Simulation summary

an orthorhombic Hf4TlN2(130) slab (Cmcm) was studied in r2SCAN, where its surface energy per unit area equals 1.41 J/m². Within r2SCAN, a rhombohedral VSi15N32(40-41) slab (R-3) is found to have a surface energy per unit area of 3.34 J/m². a rhombohedral InGeTe2(10-14) slab (R-3m) was studied in r2SCAN, where its surface energy per unit area equals 0.22 J/m². a rhombohedral BiAs(01-12) slab (R3m) was studied in r2SCAN+rVV10, where its surface energy per unit area equals 0.49 J/m². The (211) surface of Fe3Co (P4/mmm) was studied in r2SCAN, where its surface energy per unit area equals 2.83 J/m². an orthorhombic CuHg2Te3(141) slab (Imm2) was studied in r2SCAN+rVV10, where its surface energy per unit area equals 0.38 J/m². The (0001) surface of Zr5In2C3 (R-3m) was studied in r2SCAN, where its surface energy per unit area equals 1.70 J/m². a trigonal Rb2PtC2(10-10) slab (P-3m1) was studied in r2SCAN+rVV10, where its surface energy per unit area equals 0.33 J/m². a rhombohedral Ca3Pt2(10-10) slab (R-3) was studied in r2SCAN, where its surface energy per unit area equals 0.81 J/m². Within r2SCAN+rVV10, a monoclinic Sb4P3O16Se(001) slab (Cm) is found to have a surface energy per unit area of 0.26 J/m². an orthorhombic PtGe2(001) slab (Pnnm) was studied in PBEsol, where its surface energy per unit area equals 1.16 J/m². an orthorhombic MgAgAl(120) slab (Amm2) was studied in r2SCAN, where its surface energy per unit area equals 1.02 J/m². Within r2SCAN+U+rVV10, the (100) surface of V2O3 (C2/c) is found to have a surface energy per unit area of 1.57 J/m². Within r2SCAN, a tetragonal Cu3Te2(102) slab (P4mm) is found to have a surface energy per unit area of 0.27 J/m². Within r2SCAN, the (221) surface of Ti2AuBe2 (P4/mbm) is found to have a surface energy per unit area of 2.50 J/m². Within r2SCAN, a cubic UNi4Pt(210) slab (F-43m) is found to have a surface energy per unit area of 2.33 J/m².